crystal  symmetry  system  theory  lattice thermal conductivity along the a axis [W/(m·K)]  κL,b [W/(m·K)]  κL along c [W/(m·K)]
orthorhombic Fe2Ca3N4  No. 44  at 600 K  r2SCAN  1.8  2.6  1.2